Simulation summary

Crystal  Symmetry  Case  Functional  Remark  Result
(0 1 0)-oriented BiScO3 surface  C2/m, No. 12  terminated by BiScO3 over BiScO3  r²SCAN  -  position of filled surface states above the valence band edge 0.17 eV; tensile surface stress τ averaged over in-plane directions -0.3 N/m
(1 0 0)-oriented melilite-type Sr2ZnGe2OS6 surface  -  terminated by S over Sr  r²SCAN  -  position of filled surface states above the valence band edge 0.81 eV; tensile surface stress τ averaged over in-plane directions 0.3 N/m
(0 1 0)-oriented ordered Mg0.75Hg0.25S surface  Pmn2_1, No. 31  terminated by MgHgS2 over Mg2S2  r²SCAN  -  position of filled surface states above the valence band edge 0.13 eV; tensile surface stress τ averaged over in-plane directions -0.1 N/m
(1 1 2)-oriented orthorhombic CrVO4 surface  -  terminated by 2 O over O  r2SCAN+U  -  position of filled surface states above the valence band edge 0.55 eV; unoccupied surface-state position below the conduction band edge 0.31 eV; tensile surface stress τ averaged over in-plane directions 2.4 N/m
T′-Nd2CuO4  I4/mmm  (001) surface, ending in half a plane of CuO2 over Nd  r²SCAN  4f levels left out  position of filled surface states above the valence band edge 0.15 eV; tensile surface stress τ averaged over in-plane directions -1.1 N/m
(1 1 -1)-oriented Cu2CoSiO5 surface  C2/m, No. 12  terminated by half a layer of Cu over Cu and O  r2SCAN+U  -  position of filled surface states above the valence band edge 0.21 eV; unoccupied surface-state position below the conduction band edge 0.56 eV; tensile surface stress τ averaged over in-plane directions 0.0 N/m
Na2NbO2(AsO4)  C2/c  (110) surface, ending in 2 O over Na  r²SCAN  -  position of filled surface states above the valence band edge 0.51 eV; tensile surface stress τ averaged over in-plane directions 0.7 N/m
(0 1 0)-oriented Ba(PF6)F surface  P-1, No. 2  terminated by F over F and Ba  r²SCAN  -  position of filled surface states above the valence band edge 0.29 eV; tensile surface stress τ averaged over in-plane directions 0.8 N/m
(1 0 0)-oriented KNH2SO3 surface  Pbcm, No. 57  terminated by K over N  r²SCAN  -  position of filled surface states above the valence band edge 0.25 eV; tensile surface stress τ averaged over in-plane directions -0.1 N/m
(1 0 0)-oriented Rb8Fe2O7 surface  P2_1/c, No. 14  terminated by O over Rb  r2SCAN+U  -  position of filled surface states above the valence band edge 0.35 eV; unoccupied surface-state position below the conduction band edge 1.12 eV; tensile surface stress τ averaged over in-plane directions 0.0 N/m
Cs2Al2O(PO4)2  P-1  (1-11) surface, ending in O over O and AlO  r²SCAN  -  position of filled surface states above the valence band edge 0.44 eV; tensile surface stress τ averaged over in-plane directions 0.2 N/m
(0 1 0)-oriented K2PdS2 surface  Immm, No. 71  terminated by S over K2Pd  r²SCAN  -  position of filled surface states above the valence band edge 0.93 eV; tensile surface stress τ averaged over in-plane directions -0.4 N/m
(1 1 0)-oriented Rb3BiSe3 surface  P2_13, No. 198  terminated by Se over Rb  r2SCAN+rVV10  -  position of filled surface states above the valence band edge 0.49 eV; tensile surface stress τ averaged over in-plane directions -0.1 N/m
(1 1 -1)-oriented C2H8Cl2CuN4 surface  C2/c, No. 15  terminated by 3 N over H2N  r2SCAN+rVV10  -  position of filled surface states above the valence band edge 0.26 eV; unoccupied surface-state position below the conduction band edge 0.18 eV; tensile surface stress τ averaged over in-plane directions 0.1 N/m
Ca4MnF10  R-3m  (01-15) surface, ending in 5 F over Ca4Mn  r2SCAN+U  -  position of filled surface states above the valence band edge 0.13 eV; tensile surface stress τ averaged over in-plane directions 1.8 N/m
(1 -1 2)-oriented BaSrLaBiO6 surface  P-1, No. 2  terminated by O over 2 O and O  r²SCAN  -  position of filled surface states above the valence band edge 0.94 eV; unoccupied surface-state position below the conduction band edge 0.29 eV; tensile surface stress τ averaged over in-plane directions -0.1 N/m
(1 1 1)-oriented Hg2GeO4 surface  Fddd, No. 70  terminated by Hg over O  r²SCAN  -  position of filled surface states above the valence band edge 0.46 eV; tensile surface stress τ averaged over in-plane directions 0.6 N/m
(1 0 2)-oriented Ba2Si3O8 surface  P2_1/c, No. 14  terminated by Ba over O and O  r²SCAN  -  position of filled surface states above the valence band edge 0.49 eV; tensile surface stress τ averaged over in-plane directions -0.1 N/m
(1 3 0)-oriented BaZnO2 surface  Cmcm, No. 63  terminated by Zn over Ba  r²SCAN  -  position of filled surface states above the valence band edge 0.20 eV; unoccupied surface-state position below the conduction band edge 0.22 eV; tensile surface stress τ averaged over in-plane directions 0.9 N/m
(1 0 5)-oriented Ba2Cu2CoO2S2 surface  I4/mmm, No. 139  terminated by half a layer of O over Cu  r²SCAN  -  position of filled surface states above the valence band edge 0.30 eV; unoccupied surface-state position below the conduction band edge 0.10 eV; tensile surface stress τ averaged over in-plane directions 0.3 N/m
(11-22)-oriented Fe2(SeO3)3 surface  P6_3/m, No. 176  terminated by O (out of SeO) over 2 O (out of 3 O), SeO, 2 Fe (out of Fe2SeO), SeO (out of Fe2SeO), O (out of 3 O), Se (out of SeO) and O  r2SCAN+U  -  position of filled surface states above the valence band edge 0.27 eV; unoccupied surface-state position below the conduction band edge 0.32 eV; tensile surface stress τ averaged over in-plane directions 0.4 N/m
(01-12)-oriented CrF3 surface  R-3c, No. 167  terminated by half a layer of F over F and Cr  r2SCAN+U  -  position of filled surface states above the valence band edge 1.06 eV; unoccupied surface-state position below the conduction band edge 0.68 eV; tensile surface stress τ averaged over in-plane directions -0.1 N/m
(0 1 0)-oriented Ni(N2H5)2(SO4)2 surface  P-1, No. 2  terminated by H over O  r2SCAN+U+rVV10  -  position of filled surface states above the valence band edge 0.12 eV; tensile surface stress τ averaged over in-plane directions 0.5 N/m
(1 0 0)-oriented orthorhombic Sr2Ge surface  -  terminated by Sr over Sr and 2 Ge  r²SCAN  -  position of filled surface states above the valence band edge 0.14 eV; unoccupied surface-state position below the conduction band edge 0.20 eV; tensile surface stress τ averaged over in-plane directions 1.1 N/m
(1 0 0)-oriented La2Ti2SiO9 surface  C2/m, No. 12  terminated by O over La  r²SCAN  -  position of filled surface states above the valence band edge 0.23 eV; tensile surface stress τ averaged over in-plane directions 1.2 N/m
(10-13)-oriented Sr3(BO3)As surface  P6_3/mmc, No. 194  terminated by half a layer of As over SrO3  r²SCAN  -  position of filled surface states above the valence band edge 0.71 eV; unoccupied surface-state position below the conduction band edge 1.45 eV; tensile surface stress τ averaged over in-plane directions 0.0 N/m
La3BiSe6  Cmc21  (110) surface, ending in Se over La  r2SCAN+rVV10  -  position of filled surface states above the valence band edge 0.20 eV; tensile surface stress τ averaged over in-plane directions 0.2 N/m
cordierite (Mg2Al4Si5O18)  -  (1 1 0)-oriented surface, terminated by half a layer of Al2Si2 over 4 O  r²SCAN  -  position of filled surface states above the valence band edge 1.22 eV; unoccupied surface-state position below the conduction band edge 0.55 eV; tensile surface stress τ averaged over in-plane directions 1.7 N/m
(01-12)-oriented CaZr4(PO4)6 surface  R-3, No. 148  terminated by P over O  r²SCAN  -  position of filled surface states above the valence band edge 0.81 eV; unoccupied surface-state position below the conduction band edge 0.35 eV; tensile surface stress τ averaged over in-plane directions 0.6 N/m
(1 1 0)-oriented α-MnSO4 surface  -  terminated by half a layer of Mn over O  r2SCAN+U  -  position of filled surface states above the valence band edge 0.28 eV; unoccupied surface-state position below the conduction band edge 0.33 eV; tensile surface stress τ averaged over in-plane directions -1.0 N/m
(3 1 0)-oriented Bi2SiO5 surface  Cmc2_1, No. 36  terminated by O over O  r²SCAN  -  position of filled surface states above the valence band edge 0.48 eV; tensile surface stress τ averaged over in-plane directions 0.1 N/m
(1 1 0)-oriented NbVF6 surface  P-1, No. 2  terminated by F over F and F  r2SCAN+U  -  position of filled surface states above the valence band edge 0.12 eV; tensile surface stress τ averaged over in-plane directions 0.0 N/m